Simulation summary

## orthorhombic NiFeTa₄O₁₂ (Cmmm)
r2SCAN+U results
mean atomic volume: 11 Å³ per atom

## PtScF7 (P21/c)
r2SCAN meta-GGA results
electron effective mass m_e* at 13° from c: 2.4 m_e
electron effective mass along [010]: 9.5 m_e
electron effective mass m* along a direction tilted 13° from the reciprocal axis a*: 11 m_e

## monoclinic InSn₃ (P2₁/m)
r2SCAN meta-GGA results
interband part of Im ε(ω) at a photon energy of 3 eV: 9.2
interband part of Im ε(ω) at a photon energy of 5 eV: 2.3

## orthorhombic PdAu₁₄Sn (Amm2)
r2SCAN meta-GGA results
mean Bader effective charge Q_B of Pd: -0.05 e
mean Bader effective charge Q_B of Au: -0.06 e
mean Bader effective charge Q_B of Sn: 0.90 e

## monoclinic Ca₃Au₄Ga₇ (C2/m)
r2SCAN meta-GGA results
real part of the relative permittivity at 633 nm: -16
dielectric loss factor ε″ at 633 nm wavelength: 23

## Sr6InCr(BO3)6 (R-3)
r2SCAN+U results
electron band mass: 11.00 m_e

## tetragonal KNaEuNbO₅ (P4/nmm)
r2SCAN meta-GGA results
mean Bader effective charge Q_B of K: 0.85 e
mean Bader effective charge Q_B of Na: 0.87 e
mean Bader effective charge Q_B of Eu: 2.10 e
mean Bader effective charge Q_B of Nb: 2.70 e
mean Bader effective charge Q_B of O: -1.31 e

## orthorhombic V₄NiGa (Cmmm)
r2SCAN meta-GGA results
rigidity modulus: 78.7 GPa
elastic modulus: 208 GPa
ν: 0.32
mass density: 7.19 g/cm³
bulk modulus (K): 192 GPa
universal elastic anisotropy index: 0.48

## Sr5Ga2N4 (Cmce)
r2SCAN meta-GGA results
logarithmic volume derivative of the magnetic moment: 1.55
bulk modulus (K): 56.0 GPa

## tetragonal SrRuIrB₂ (I-4m2)
r2SCAN meta-GGA results
interband part of Im ε(ω) at a photon energy of 0.5 eV: 0.04
interband part of Im ε(ω) at a photon energy of 0.75 eV: 1.8
interband part of Im ε(ω) at a photon energy of 1 eV: 7.2
interband part of Im ε(ω) at a photon energy of 1.25 eV: 4.0
interband part of Im ε(ω) at a photon energy of 1.5 eV: 5.4
interband part of Im ε(ω) at a photon energy of 2 eV: 8.2

## monoclinic BaPd₂Si₂ (C2/m)
r2SCAN meta-GGA results
V_zz at the Ba nucleus: -12.8 ×10²¹ V/m²
barium electric field gradient (EFG) asymmetry parameter: 0.90
magnitude of C_Q(Ba): 72.8 MHz
highest zero-field quadrupole resonance frequency of the Ba nuclei: 41.0 MHz
V_zz at the Pd nucleus: 8.65 ×10²¹ V/m²
palladium electric field gradient (EFG) asymmetry parameter: 0.53

## monoclinic K₂AcNpO₆ (P2₁/c)
r2SCAN meta-GGA results
hull distance: 27 meV atom⁻¹
cohesive energy E_c: 5.47 eV/atom
mass density: 6.13 g/cm³
DFT+SOC formation energy: -2.845 eV/atom